GGA-PBEsol gives Ni₅Cu₄Sn₂Sb (P3m1) a density of states within about 0.4 eV of the Fermi level of 0.554 states/eV per atom.
MS1 predicts that BiTe (F-43m) has a density of states within about 0.4 eV of the Fermi level of 0.804 states/eV per atom and an energy relative to the rocksalt structure of 301.9 meV/atom.
GGA-PBEsol gives alpha-NaHg (at 3 GPa) a density of states within about 0.4 eV of the Fermi level of 0.369 states/eV per atom.
GGA-PBEsol predicts that WTi₂IrO₈ (Cmm2) (-0.75% uniaxial strain along [001]) has a density of states within about 0.4 eV of the Fermi level of 0.186 states/eV per atom, an energy relative to the unstrained cell of 0.557 meV/atom and a uniaxial stress, positive in tension of -1.982 GPa.